Calculated properties

Q: What does WC give for ordered Ga₀.₅Al₀.₅Sb(010) (Cm, monoclinic) (slab thickness = 11.0 Å) (remark: doubtful: it includes the strain energy of another functional's geometry)?
A: The E_surf is 0.48 J/m2.

Task: estimate the DFT (PBE) result for TiAgAl₂(110) (P4/mmm, tetragonal) (slab thickness = 8.1 Å) (remark: doubtful: it includes the strain energy of another functional's geometry).
Answer: E_surf 1.30 J/m2

Q: What does PET-OMAD-S (machine-learned potential) give for ZrTa₄C₅(010) (Immm, orthorhombic) (slab thickness = 6.8 Å)?
A: The E_surf is 1.71 J/m2.

Task: estimate the MACE-MPA-0 (machine-learned potential) result for the (110) surface of Heusler MnNi2Sb (Fm-3m) (6.3 Å film).
Answer: E_surf 0.89 J/m2

Task: estimate the DFT (PBEsol) result for Cu₃Sn(0001) (P6₃/mmc, hexagonal) (slab thickness = 6.4 Å).
Answer: E_surf 1.15 J/m2

Q: What does DFT (PBE) give for NiFe(112̄0) (P6̄m2, hexagonal) (slab thickness = 8.8 Å)?
A: The E_surf is 2.17 J/m2.

Q: What does DFT (PBE) give for the (110) surface of zinc-blende CuCl (F-43m) (9.6 Å film)?
A: The E_surf is -0.02 J/m2.

Task: estimate the PET-MAD-S 1.6 (machine-learned potential) result for the (10-10) surface of wurtzite InSb (P63mc) (8.0 Å film).
Answer: E_surf 0.39 J/m2

In experiments on Ni (Fm-3m), the mean surface energy is 1.81 J/m² (solid-vapor, at the melting point).
Task: estimate the DFT (PBEsol) result for Ni(110) (Fm3̄m, cubic) (slab thickness = 7.3 Å).
Answer: E_surf 2.69 J/m2

Q: What does PET-MAD-S 1.6 (machine-learned potential) give for the (11-20) surface of In2AlP2Sb (P-3m1) (5.7 Å film)?
A: The E_surf is 0.61 J/m2.

Task: estimate the DFT (PBE) result for Cr₃Te₄(001) (C2/m, monoclinic) (slab thickness = 12.3 Å).
Answer: E_surf 0.78 J/m2

Task: estimate the DFT (PBE) result for MnP-type NiSi(001) (Pnma, orthorhombic) (slab thickness = 5.5 Å).
Answer: E_surf 2.03 J/m2

Q: What does DFT (PBEsol) give for wurtzite InN(101̄0) (slab thickness = 12.3 Å)?
A: The E_surf is 1.36 J/m2.

Task: estimate the DFT (PBE) result for LaTaO₄(010) (Cmc2₁, orthorhombic) (slab thickness = 22.5 Å).
Answer: E_surf 0.67 J/m2

Q: What does MACE-MPA-0 (machine-learned potential) give for the (010) surface of C54 TiGe2 (Fddd) (10.7 Å film)?
A: The E_surf is 1.36 J/m2.

Q: What does DFT (PBE) give for zincblende AlP(110) (slab thickness = 15.5 Å)?
A: The E_surf is 0.90 J/m2.